Computed values

DFT-HSE06 gives ordered In2Si0.5Ge1.5O7 (space group P1) (remark: doubtful: the cell and its end members may not have kept one structure) an excess enthalpy over a mechanical mixture of P21/c In2Si2O7 and P21/c In2Ge2O7 of 3.533 meV/atom.